gas-phase reaction CCl4 → CCl3 + Cl
functional: r2SCAN-D4//PBE0-D3(BJ)
bond dissociation enthalpy (BDE) at 298 K: 264.8 kJ mol⁻¹

gas-phase ion-pair formation e⁻ + SnH2(PMe3) → SnH2⁻ + PMe3⁺ + e⁻
functional: PBE0-D3(BJ)//ωB97X-D3(BJ)
remark: not checked against measurements
thermochemical threshold at 0 K: 7.65 eV

a free-standing (100) film of 6 cation layers cut from non-polar orthorhombic (Pbcn) Hf0.5Zr0.5O2, indexed on a 4.9 × 5.7 × 5.2 Å cell, Hf and Zr in alternate planes, at +3% biaxial strain, bare
functional: r2SCAN+rVV10
remark: not checked against measurements
specific surface energy (mean of both faces, relative to the equally strained crystal): 2.0 J m-2
relative energy (unstrained monoclinic P21/c bulk taken as zero): 811.3 meV per cation
E_bulk(parent crystal, same strain) − E_bulk(monoclinic P21/c, unstrained): 163.5 meV per cation
unsigned vacuum potential jump ΔV_vac between opposite faces: 0.00 eV

the gas-phase ion-pair formation e⁻ + InH2(tBu) → InH(tBu)⁺ + H⁻ + e⁻
functional: r2SCAN-D4//ωB97X-D3(BJ)
remark: not checked against measurements
thermochemical threshold at 0 K: 8.20 eV

CH3CHI(ads) → CH3CH(ads) + I(ads) on the Cu(111) surface
functional: rev-vdW-DF2
carbon-iodine distance in the activated complex (bond being broken): 2.49 angstrom
magnitude of the imaginary frequency at the transition state in the rigid-slab approximation: 152 cm^-1
Q_ads^TS (Bader, net): -0.27 e
zero-point energy correction to the forward activation energy: -0.03 eV

a-HfO2 slab with 6.7 surface OH per nm², reaction Hf(NMe2)4 → HfC8H24N4(H)* (in which the surface's O-H bond parts, with what it took from the surface in brackets; Hf(NMe2)4 = tetrakis(dimethylamido)hafnium) at a full inhibitor layer of 2,2,6,6-tetramethyl-3,5-heptanedione (enol) (bound by Hthd + OH* → C11H19O2* + H2O; 1.7 per nm²), A = 1.19 nm², P = 10 Pa
functional: transition-state theory on r2SCAN+rVV10
remark: not checked against measurements; one patch of a glass that a learned potential made; the product can fall back, so it assumes a further step that takes 1 s; with estimated vibrations
log10 of the site-normalised net rate (s⁻¹) at 150 °C, parallel reactions not considered: -16.9
log10 of the site-normalised net rate (s⁻¹) at 250 °C, parallel reactions not considered: -17.0
log10 of the site-normalised net rate (s⁻¹) at 350 °C, parallel reactions not considered: -17.6

one H atom captured by and sitting in an O vacancy of amorphous In2O3, E_F = E_C, with ½O2 and ½H2 as reference states
functional: DD-PBE0
remark: a learned potential made the glass; not checked against measurements; only 7 of 21 sites gave a value; some of its traps are shallow in r2SCAN, and may ionise in a larger cell
std. dev. of formation energy over sites, q = -1: 0.47 eV

an isolated pair of neutral Zr and Tc atoms, lowest electronic state found, relative to the separate atoms
functional: scalar-relativistic LDA
remark: not checked against measurements
interatomic potential at 0.7 Å: 832.3 eV
interatomic potential at 0.8 Å: 502.1 eV
interatomic potential at 0.9 Å: 297.7 eV
interatomic potential at 1 Å: 174.9 eV
interatomic potential at 1.1 Å: 101.9 eV
interatomic potential at 1.2 Å: 57.94 eV

the aqueous cleavage of the Sn-O bond of Sn(OH)3-OSn(OH)3 (a cluster model of SnO2) by H2SO4, 3 further explicit waters, etchant at 1 mol/L, its parts already together, a path on which the metal first binds the new group
functional: r2SCAN-D4/SMD//B3LYP-D4
remark: this method missed its lab check; the change with temperature is unreliable; the metal has fewer neighbors than in many solids, so may react far more easily than its film; the metal may hold too few waters; ωB97M-V's barriers on metals are below measured ones; forms with a further bridge, which can be much lower, were left out
log10 of the reaction rate per bond in 1/s from the Eyring equation at 80 °C with the preassociated etchant complex at 1 M: 5.0
log10 of the reaction rate per bond in 1/s from the Eyring equation at 160 °C with the preassociated etchant complex at 1 M: 6.6

amorphous SiO2 layer between (110)-oriented molybdenum electrodes with an additional 1.8 oxygen atoms per square nanometre, Si atom (bonded to 4 O at 1.61 to 1.62 Å; 5.3 Å into the amorphous SiO2 from the electrode's outer plane) in a stack
functional: LAK ΔSCF on r2SCAN geometries
remark: atoms' shifts narrowly missed their lab check; one small model of the interface; the stack has a lower, rebuilt form; the oxide's binding energies are probably too high
Si 2p core-electron binding energy (CEBE) from the Fermi level, with one-line calibration to experiment: 103.80 eV

amorphous InGaZnO4 with a low mass density of 4.75 g cm⁻³, O atom (bonded to 1 In, 1 Ga and 2 Zn; 3.24 Å from the defect) at an O vacancy (charge 0; the missing O was bonded to 1 Ga and 2 Zn; nearest metals Ga at 1.5 Å, Zn at 1.7 Å, Zn at 2.8 Å, In at 3.1 Å and Ga at 3.6 Å)
functional: r²SCAN
remark: not checked against measurements; a learned potential made the glass; with the core hole its sign may differ
initial-state O 1s core-level binding energy shift relative to the O average in the defect-free film: 0.53 eV
initial-state O 1s core-level binding energy shift relative to the same atom in the defect-free structure: -0.22 eV

gas-phase dissociation Co(SiH3)(CO)2⁺ (rearranged) → Co(CO)2 + SiH3⁺
functional: ωB97M-V//ωB97X-D3(BJ)
remark: not checked against measurements; the double hybrid and the other functionals disagree
D(0 K): 2.94 eV

the gas-phase dissociative electron attachment e⁻ + GeBr4 → GeBr3 + Br⁻
functional: PBE0-D3(BJ)//ωB97X-D3(BJ)
remark: not checked against measurements
thermochemical threshold at 0 K: -0.24 eV

a rearranged form of amorphous SiO2 with free OH, after adsorbing 5.5 HCl per nm², 1.45 nm² cell
functional: r2SCAN+rVV10
remark: a rebuilt layer, which a real surface needn't reach; one patch of a glass that a learned potential made
mean QTAIM (Bader) atomic charge in the starting surface, surface O subsequently bonded to 1 added H: -1.67 e
q_O from Bader analysis, averaged over surface O with 1 bonded added H, after modification: -1.47 e
mean d(O–Si) of intact back bonds, pre-modification, surface O receiving 1 added H: 1.630 angstrom
average length of the unbroken O–Si back bonds after surface modification, for surface O atoms with 1 added H attached: 1.630 angstrom

bare Ru(0001), reaction [C6H17N2Si]* + Ta(NMe2)5 → NMe2* + [C6H17N2Si]Ta(NMe2)4* (Ta(NMe2)5 = pentakis(dimethylamido)tantalum) at a full inhibitor layer of bis(dimethylamino)dimethylsilane (bound by SiMe2(NMe2)2 → SiC6H17N2* + ½ H2; 1.9 per nm²), 1.57 nm² cell
functional: r2SCAN+rVV10
remark: not checked against measurements; from a constrained structure, not a true saddle
transition-state energy relative to the separated reactants: 2.66 eV
energy barrier with respect to the adsorbed state: 3.38 eV

cubic titanium nitride (Fm-3m), pure shear stress on the (001) plane in the [110] direction
functional: RPBE
remark: the same calculation in r2SCAN missed its lab check
ideal shear strength τ_max (first peak of true stress vs. strain): 31.9 GPa

gaseous FeOCl2⁻, anion of: dichlorooxoiron
functional: ωB97M-V//ωB97X-D3(BJ)
multiplicity of the most stable spin state: 6

α-alumina, Cr atom occupying an Al lattice site, total magnetization (μB): 2 for q = +1, 3 for q = 0
functional: DD-r2SCAN
configuration-coordinate difference ΔQ between the q = +1 and q = 0 equilibrium geometries: 0.97 amu^½ Å
max. atomic displacement, +1/0: 0.09 angstrom

Hf0.5Zr0.5O2 with the monoclinic P21/c structure and dual cation substitution by In (12.5%) and Nb (12.5%), zero pressure, one Hf12Zr12In4Nb4O64 SQS
functional: GGA-PBEsol
remark: not checked against measurements
ΔE relative to the polar Pca2_1 phase: -43.2 meV per formula unit

Ni at the Rh Σ11 (113) symmetric tilt GB with [1-10] tilt axis (fcc), one segregated atom for every 0.84 nm² of boundary
functional: GGA-PBEsol
remark: the same calculation in r2SCAN missed its lab check
ΔE_seg for the most stable segregation site, bulk Rh substitutional reference (negative = attractive): -0.10 eV

gaseous TaO(OH), name: hydroxooxotantalum
functional: CCSD(T)//ωB97X-D3(BJ)
remark: not checked against measurements
IP_vert: 7.70 eV
IE_ad: 7.63 eV
EA_vert: 0.95 eV
adiabatic electron affinity (AEA): 1.20 eV
anion vertical detachment energy: 1.48 eV

cubic aluminum (Fm-3m), randomly distributed B interstitials, N_defects/N_sites = 12.0/100
functional: GGA-PBEsol
Fermi-level DOS per atom: 0.39 states/(eV atom)

CH2CCH* dissociation to CH2CC* + H* over ε-TaN(10-11) with N termination
functional: harmonic transition-state theory on optB88-vdW//rev-vdW-DF2
remark: the same calculation in rev-vdW-DF2 missed its lab check on barriers
log10 of the forward rate constant in s⁻¹ at 200 °C: 3.2
log10 of the forward rate constant in s⁻¹ at 300 °C: 4.9
log10 of the forward rate constant in s⁻¹ at 400 °C: 6.2
log10(k_rev/s⁻¹) at 300 °C, per site at unit coverages: 4.0

gas-phase reaction BCl2(NHiPr) → BHCl2 + HN=CMe2
functional: transition-state theory on PBE0-D3(BJ)
remark: not checked against measurements; the saddle lies below the separated products
log10 of the high-pressure-limit rate constant in s⁻¹ at 200 °C: -10.8
log10 of the high-pressure-limit rate constant in s⁻¹ at 300 °C: -6.6
log10 of the high-pressure-limit rate constant in s⁻¹ at 400 °C: -3.6